Simulation summary

Ba$_2$SrS$_3$ (P-3m1) was studied in r²SCAN, where its ΔH$_f$ equals -2.43 eV/atom. Within r²SCAN, WO$_3$ (tungstic oxide) (P2$_1$/c) is found to have a ΔH$_f$ of -2.31 eV/atom. Experimentally, WO3 (monoclinic, P21/c) has a formation enthalpy of -842.7 kJ/mol (298 K). MgGeAs2 (I-42d) was studied in DFT-LDA, where its ΔH$_f$ equals -0.24 eV/atom. Ca$_2$AgSn (P4/mmm) was studied in PET-OMAD-S (machine-learned potential), where its ΔH$_f$ equals -0.49 eV/atom. Within MACE-MPA-0 (machine-learned potential), Cr$_3$VCN (Imm2) is found to have a ΔH$_f$ of -0.27 eV/atom. HfIrCu (Cmcm) was studied in PET-OMAD-S (machine-learned potential), where its ΔH$_f$ equals -0.62 eV/atom. Li$_2$Nb$_2$Se$_3$O (P3m1) was studied in GGA-PBEsol, where its ΔH$_f$ equals -1.31 eV/atom. Within vdW-DF3-opt2, W$_3$Zn$_2$CdIn$_6$ (Fmmm) is found to have a ΔH$_f$ of 0.46 eV/atom. Within optB86b-vdW, Sc4P3Se (I4/mmm) is found to have a ΔH$_f$ of -1.65 eV/atom. Ba2Ir2CoRhB4 (C222) was studied in rev-vdW-DF2, where its ΔH$_f$ equals -0.45 eV/atom. Within DFT-LDA, CoAg$_3$C$_6$P$_6$ (P-31m) (remark: doubtful: it relaxed to a cell whose proportions differ from the given one's by over 8%) is found to have a ΔH$_f$ of 1.26 eV/atom. TiWSSe3 (P3m1) was studied in RPA@r2SCAN, where its ΔH$_f$ equals -0.82 eV/atom. Within r²SCAN, MgB2Se3S (Cm) is found to have a ΔH$_f$ of -0.52 eV/atom. Ga3AlAsN3 (Pm) was studied in r2SCAN+SOC, where its ΔH$_f$ equals -0.45 eV/atom. SrCu$_2$Si (P6$_3$/mmc) was studied in OFR2, where its ΔH$_f$ equals -0.30 eV/atom. Ge$_{11}$C$_5$ (P3m1) was studied in HSE (remark: doubtful: it includes the strain energy of another functional's geometry), where its ΔH$_f$ equals 1.14 eV/atom.